Computed values

Crystal	Symmetry	Theory	Remark	Result
BaSr3Mg2As2P2	Cm	DFT-PBEsol	-	hole effective mass (harmonic mean over directions) 0.426 mₑ; highest Γ-point phonon frequency of the simulation cell 311.3 cm^-1; E<sub>mix</sub> (ref. BaSr<sub>3</sub>Mg<sub>2</sub>As<sub>4</sub> and BaSr<sub>3</sub>Mg<sub>2</sub>P<sub>4</sub>, both Cm) -4.591 meV atom⁻¹
BiAlSr<sub>2</sub>O<sub>6</sub>	I4/m	hybrid DFT (HSE06)	doubtful	hole effective mass (harmonic mean over directions) 1.219 mₑ
ZnMg<sub>3</sub>Si<sub>2</sub>S<sub>8</sub>	R-3m	DFT-PBEsol	-	hole effective mass (harmonic mean over directions) 0.674 mₑ; Hill shear modulus 39.51 GPa; modulus of elasticity (Hill average) 102.4 GPa; highest Γ-point phonon frequency of the simulation cell 468.6 cm^-1; E<sub>mix</sub> (ref. Mg<sub>2</sub>SiS<sub>4</sub> and Zn<sub>2</sub>SiS<sub>4</sub>, both Fd-3m) 3.485 meV atom⁻¹; Poisson's ratio (Voigt–Reuss–Hill average) 0.296
Y<sub>2</sub>Mg<sub>3</sub>O<sub>6</sub>	R3m	DFT-PBEsol	doubtful	hole effective mass (harmonic mean over directions) 2.155 mₑ
Sn2ZnO2Cl2	C2/m	DFT (LDA)	-	hole effective mass (harmonic mean over directions) 0.831 mₑ
Al<sub>2</sub>InP<sub>2</sub>N	Imm2	SCAN+rVV10	doubtful	hole effective mass (harmonic mean over directions) 0.326 mₑ
Cd5S3SeTe	Imm2	r2SCAN+D3(BJ)	doubtful	hole effective mass (harmonic mean over directions) 0.610 mₑ
Pb<sub>6</sub>SSe<sub>5</sub>	C2/m	TPSS	doubtful	hole effective mass (harmonic mean over directions) 0.129 mₑ
Sn<sub>2</sub>Li<sub>2</sub>AgCsS<sub>4</sub>	Cm	DFT (r2SCAN)	doubtful	hole effective mass (harmonic mean over directions) 1.570 mₑ
Sr2ScSbO6	I4/m	DFT (r2SCAN)	doubtful: two programs disagree under PBEsol	hole effective mass (harmonic mean over directions) 1.810 mₑ
SrMgO2	P4/nmm	DFT-PBEsol	doubtful	hole effective mass (harmonic mean over directions) 1.430 mₑ
Li<sub>2</sub>GeSeTe	P2<sub>1</sub>/m	vdW-DF-cx	-	hole effective mass (harmonic mean over directions) 0.768 mₑ
RbTaOI3Br	#1	HSE06+D3(BJ)	-	hole effective mass (harmonic mean over directions) 0.784 mₑ; Hill shear modulus 14.96 GPa; modulus of elasticity (Hill average) 36.03 GPa; highest Γ-point phonon frequency of the simulation cell 589.1 cm^-1; E<sub>mix</sub> (ref. RbTaOBr<sub>4</sub> and RbTaOI<sub>4</sub>, both C2) 0.536 meV atom⁻¹; Poisson's ratio (Voigt–Reuss–Hill average) 0.204
In<sub>6</sub>Te<sub>3</sub>SeS<sub>2</sub>	P1	PBEsol+D3	-	hole effective mass (harmonic mean over directions) 0.241 mₑ
In<sub>5</sub>AgS<sub>4</sub>Se<sub>4</sub>	P-42m	EV93	-	hole effective mass (harmonic mean over directions) 1.086 mₑ
Al<sub>3</sub>BN<sub>2</sub>P<sub>2</sub>	Cm	DFT (r2SCAN)	-	hole effective mass (harmonic mean over directions) 0.394 mₑ
ScTlTe<sub>2</sub>	R3m	BLYP	-	hole effective mass (harmonic mean over directions) 0.262 mₑ
Al<sub>3</sub>Ga<sub>4</sub>P<sub>4</sub>As<sub>3</sub>	R3m	DFT (r2SCAN)	-	hole effective mass (harmonic mean over directions) 0.273 mₑ
Al<sub>3</sub>GaInScP<sub>6</sub>	P3	DFT (r2SCAN)	-	hole effective mass (harmonic mean over directions) 0.788 mₑ; highest Γ-point phonon frequency of the simulation cell 410.3 cm^-1; E<sub>mix</sub> (ref. In<sub>2</sub>GaAl<sub>3</sub>P<sub>6</sub> and Sc<sub>2</sub>GaAl<sub>3</sub>P<sub>6</sub>, both P31m) 1.959 meV atom⁻¹
Ag2GaBSe4	I-4	DFT-PBEsol	doubtful	hole effective mass (harmonic mean over directions) 0.631 mₑ
La3O4Br	P4/mmm	r2SCAN+D4	doubtful	hole effective mass (harmonic mean over directions) 1.929 mₑ
Mg2Cd3SeTe4	R3m	DFT-PBEsol	-	hole effective mass (harmonic mean over directions) 0.246 mₑ; Hill shear modulus 13.22 GPa; modulus of elasticity (Hill average) 35.77 GPa; single-crystal elastic constant C11 62.15 GPa; single-crystal elastic constant C12 31.68 GPa
CsMg2Cl5	C2	DFT-PBEsol	doubtful	hole effective mass (harmonic mean over directions) 4.142 mₑ
TaTlCs<sub>2</sub>Se<sub>4</sub>	I-42m	DFT-PBEsol	doubtful	hole effective mass (harmonic mean over directions) 1.258 mₑ